Computed values

According to r2SCAN+rVV10, Mo3Co3Al2 intermetallic (space group R32) has an electronic density of states near the Fermi level (within about 0.2 eV) of 0.841 states/eV per atom.

At the OFR2 level, Ta2TiMo9 intermetallic (space group Immm) shows an electronic density of states near the Fermi level (within about 0.4 eV) of 0.584 states/eV per atom.

According to HSE06 hybrid DFT, the cesium silver fluoride CsAg2F3 (space group Immm) (remark: without LO-TO splitting) has a highest Γ-point phonon frequency of 290 cm-1.

At the r2SCAN meta-GGA level, B7P2As3Sb2 (space group R3m) (+1.2% isotropic strain within the (11-20) plane) (remark: without LO-TO splitting) shows a highest Γ-point phonon frequency of 754 cm-1.

According to rMS-RPBEl, AuBe5-type HfNi5 has a degree of spin polarisation around EF of -40.22 % and a largest single-site spin moment (m_max) of 0.589 Bohr magnetons.

At the DFT (PBEsol) level, BaNiCu intermetallic (space group P-6m2) shows a stiffness matrix element C13 of 33.46 GPa, a stiffness matrix element C33 of 76.82 GPa, a stiffness matrix element C44 of 24.04 GPa, a Drude ħω_p (rms average over x, y and z) of 3.629 eV, an ab-plane unscreened plasma frequency of 3.991 eV and a bare c-axis plasma frequency ωp,c of 2.767 eV.

At the HSE06 hybrid DFT level, Ni3In intermetallic (space group P63/mmc) (remark: doubtful) shows a volume of 13.2 Å^3/atom.

According to r2SCAN meta-GGA, the rubidium lutetium gallium chloride Rb2LuGaCl6 (space group R-3) has a low-frequency dielectric constant of 14.6.

At the HSE06 hybrid DFT level, the potassium sodium zinc arsenide KNaZn2As2 (space group P-3m1) (lattice fixed to that of KNaZn2P2) shows a computed band-gap energy of 1.51 eV.

According to HSE06 hybrid DFT, MgRuNiAl intermetallic (space group F-43m) has a bulk modulus B0 of 158 GPa.

According to r2SCAN meta-GGA, monoclinic Cu2GeS3 (space group Cc) (-1.5% biaxial strain in the (001) plane) has an a of 6.326 Å, a b-axis length of 11.04 Å, a cell length c of 6.494 Å, a ρ of 4.571 g/cm3, an average nearest-neighbor distance of 2.233 Å and a minimum distance from Ge to its nearest neighbors of 2.199 Å. As measured, Cu2GeS3 (Cc) has a = 5.3 Å (on the paper's own axes). As measured, unstrained Cu2GeS3 (Cc) has a density of 4.36 g/cm³.

According to DFT (PBEsol), SrLa3Zn2 intermetallic (space group P4/mmm) (remark: doubtful) has a bare c-axis plasma frequency ωp,c of 2.299 eV.

According to r2SCAN+rVV10, Pb2TeI2 (space group R-3m) has a ΔHf of -0.80 eV atom⁻¹.

According to MGGAC, SnBr2I2 (space group C2/c) (at 1.5 GPa) has a computed band-gap energy of 2.83 eV.

According to r2SCAN meta-GGA, Sc9Hf2Zr intermetallic (space group Immm) (-2.25% uniaxial deformation along [010], cell otherwise fixed) has an electronic density of states near the Fermi level (within about 0.4 eV) of 1.460 states/eV per atom, a strain energy Es of 2.632 meV atom⁻¹ and a σ (uniaxial, tension positive) of -1.833 GPa.

At the TM level, AgInSn2 (space group P4/mmm) (+4.5% shear strain between [100] and [001]) shows an electronic density of states near the Fermi level (within about 0.2 eV) of 0.390 states/eV per atom, a mean magnitude of the group velocity on the Fermi surface of 9.528 10⁵ m/s and a shear stress of 0.583 GPa.

According to mBEEF, the strontium iridium tin silicide Sr2Ir2SnSi (space group P4mm) (remark: doubtful: it relaxed to a cell whose proportions differ from the given one's by over 8%) has an electronic density of states near the Fermi level (within about 0.4 eV) of 0.497 states/eV per atom.

At the r2SCAN meta-GGA level, BaHgGa2Al intermetallic (space group I-4m2) shows an electronic density of states near the Fermi level (within about 0.2 eV) of 0.293 states/eV per atom.

At the r2SCAN meta-GGA level, Cu2NiSiO4 (space group P2/m) (-1.6% axial strain in the [001] direction) shows a net magnetic moment μ of 0.25 μB per atom.

According to r2SCAN+D3(BJ), the cadmium tin fluoride CdSnF6 (space group P312) (lattice fixed to that of MgSnF6) (remark: without LO-TO splitting) has a highest Γ-point phonon frequency of 649 cm-1.

According to DFT (PBEsol), the calcium lanthanum tantalum oxide Ca2LaTaO6 (space group C2/m) has a lowest Γ-point phonon frequency excluding acoustic modes (imaginary reported as negative) of -38.62 cm-1, a one-third of the trace of the high-frequency dielectric tensor of 4.510 and a zero-frequency electronic refractive index (directional average) of 2.124.

At the DFT (PBEsol) level, Ta2Zr3VN6 (space group P-6m2) shows an electrical resistivity at 300 K of 64.0 uOhm cm.

At the DFT-LDA level, zinc-blende GaSb (space group F-43m) shows a volume of 27.6 Å^3/atom.

At the LAK level, SrHfO3 (space group C2/m) shows a computed band-gap energy of 4.33 eV. In experiments on SrHfO3 (cubic perovskite, Pm-3m), the band gap is 6.1 eV.